Within DFT-LDA, a neutral Sn(Au) center in half-Heusler SnAuSc (24-atom supercell) (remark: doubtful: the moment doesn't fit the electron count, so bands are partly filled on this k-mesh) is found to have a total spin moment ms of the cell of 0.752 μ_B and a maximum local spin moment of 0.075 μ_B.

M'-TaYO₄(010) (space group #13) (thickness t = 11.1 Å) was studied in GGA-PBE, where its average distance from each atom to its closest neighbor equals 1.964 Å, its extent of the slab's atomic coordinates along the surface normal equals 10.11 Å and its shortest interatomic distance equals 1.845 Å.

Within PET-OMAD-S (machine-learned potential), In₄Sb₂AsP (space group #111) is found to have a longitudinal wave speed cL in a polycrystal of 3.752 km/s, a transverse sound velocity vt of the polycrystalline aggregate of 1.991 km/s and a Debye temperature ΘD from the average sound velocity of 212.0 K.

Within PBE+D3, the (001) surface of Au-Ag compound Au₆Ag (space group #12) (thickness t = 6.4 Å) (remark: doubtful: the k-mesh, or the interpolation on it, may be too coarse) is found to have a density of states N(E) averaged over approximately EF ± 0.2 eV of 0.309 states/eV per atom.

Within GGA-PBEsol, the K-Hg compound KHg₂ (space group #74) is found to have a density of states N(E) averaged over approximately EF ± 0.4 eV of 0.468 states/eV per atom.

Within GGA-PBE, CaZrCo4Si4 (space group C2/m) is found to have a density of states N(E) averaged over approximately EF ± 0.4 eV of 0.560 states/eV per atom.

the Ir-Pt compound IrPt (space group #166) was studied in DFT-LDA, where its formation energy from the elements equals 0.08 eV/atom.

The (101̄0) surface of Li-Mg compound Li₅Mg (space group #189) (thickness t = 18.3 Å) was studied in GGA-PBEsol, where its surface formation energy equals 0.55 J/m^2.

Within GGA-PBE, a neutral V(Cd) center (site 5 of 6) in Cd₆S₃SeTe₂ (space group #156) (36-atom supercell, referenced to the pure elements) is found to have a defect formation energy of 2.84 eV.

BiSbSTe2 (space group C2/m) was studied in PET-OMAD-S+D3(BJ) (machine-learned potential) (remark: without LO-TO splitting), where its highest phonon wavenumber at q = 0 (without LO–TO splitting) equals 226 cm⁻¹.

Within GGA-PBEsol, the (100) surface of AlPb (space group C2/m) (10.6 Å film) is found to have a surface formation energy of 0.56 J/m^2.

A neutral Ta(W) center in tantalum tungsten nitride (Ta₃WN₄) (space group #187) (32-atom supercell, referenced to the pure elements) was studied in GGA-PBEsol, where its defect formation energy equals -2.56 eV.